Calculated properties

amorphous SiO2 after drying, with exposed, strained Si and a free OH coverage of 1.4 per nm², reaction GeH4 → GeH3* + H* (opening one of the surface's Si-O bonds), surface cell area 1.45 nm², p = 10 Pa by transition-state theory on ωB97M-V//r2SCAN+rVV10 (remark: r2SCAN+rVV10 missed its lab check on sticking probabilities; one patch of a glass that a learned potential made; the slab has a lower form) -> Arrhenius activation energy of the reaction from the adsorbed state (250 °C) 0.68 eV, log10 of the rate constant of the reaction from the adsorbed state in s⁻¹ (250 °C) 4.5, log10 of the reverse rate constant in s⁻¹ (250 °C) -0.5, log10 of the forward rate per site in s⁻¹, ignoring the reverse reaction (250 °C) -2.9